PBEsol on r2SCAN geometries run on interstitial Ni in amorphous Al3O3N, EF at midgap (remark: not checked against measurements; a learned potential made the glass) finished: thermodynamically stable charge state = 0.00 e
rev-vdW-DF2//r2SCAN+rVV10 run on Ge(111) surface with its remaining dangling bonds terminated by H, reaction I* + H* → HI(g) (recombinative desorption) at two neighbouring top atoms (Ge-I and Ge-H), 1.25 nm² surface cell (remark: r2SCAN+rVV10 missed its lab check on barriers; no saddle was found) finished: forward reaction barrier, Ea,fwd = 2.26 eV
HSE06-D3(BJ)//r2SCAN+rVV10 run on LiF(100), ligand transfer F* + BFCl2 → Cl* + BF2Cl, which hands Cl to a top Li atom (originally bonded to 5 F), 1.18 nm² cell (remark: not checked against measurements) finished: energy of the deepest well located, relative to the separated reactants = -1.44 eV, ΔE_reaction, most strongly bound state found to noninteracting products = 0.95 eV
optB88-vdW//rev-vdW-DF2 run on reaction Ir(hfac)(CO)2* → Ir(CO)2* + hfac* on Ir(211) precovered with 7.7 NH per nm², 1.82 nm² cell, hfac: hexafluoroacetylacetonate (remark: the same calculation in rev-vdW-DF2 missed its lab check on clean surfaces' barriers; the barrier may be far too high, as the path may not begin at the reactant's lowest pose; DFT didn't follow the whole path) finished: apparent activation energy relative to the gas-phase reactant = -1.18 eV
PBEsol on rescaled r2SCAN geometries run on AlNi (space group #221), Ti–O complex, with Ti substituting for Al and O sitting off-center in the Ni vacancy,, CsCl-type structure, 108-site supercell, pair separation 1.97 Å, lattice-site separation 2.48 Å, 3 shared host neighbors, O coordinated by 3 Al and 1 Ni (remark: not checked against measurements; may include binding to the vacancy beside O) finished: binding energy (positive for attraction) = 0.525 eV
r2SCAN+rVV10 run on hydroxylated α-Al2O3(0001), with 15.3 bridging OH per nm², reaction O-H* + Ti(OMe)4 → O-Ti(OMe)3* + MeOH (first ligand exchange), 1.37 nm² supercell finished: calculated electronic gap of the thin slab model with its surface states prior to the reaction step = 4.97 eV, calculated energy gap of the thin slab including surface states at the reaction's saddle point = 3.85 eV, calculated electronic gap of the thin slab model with its surface states following the reaction and release of any volatile product = 4.25 eV
optB88-vdW//rev-vdW-DF2 run on Mo(CO)6* → Mo(CO)5* + CO* on tetragonal MoSi2(112) (Si-terminated) with 4.8 CH3/nm² preadsorbed, surface cell area 1.65 nm² (remark: the same calculation in rev-vdW-DF2 missed its lab check on clean surfaces' barriers; the surface itself rearranges; the layer rearranges into a higher form than its reference, and a lower one may exist; it binds differently on the clean surface) finished: coverage-induced shift of the transition-state energy from its clean-surface value, both relative to the gas phase = 2.03 eV
HSE06 run on gallium substituting for hafnium near the interface of amorphous HfO2 on amorphous InGaZnO4, site in the amorphous HfO2 film, 1.7 Å off interface 2, CN = 6 (O) (remark: one site in one model; a metastable level; this method missed its lab check) finished: trap energy ET − EV for the 0/-1 transition, with respect to the a-InGaZnO4 valence band = 1.57 eV, Ec − E(0/-1), amorphous InGaZnO4 = 1.06 eV, trap energy ET − EV for the 0/-1 transition, with respect to the a-HfO2 valence band = 1.08 eV, Ec − E(0/-1), amorphous HfO2 = 4.47 eV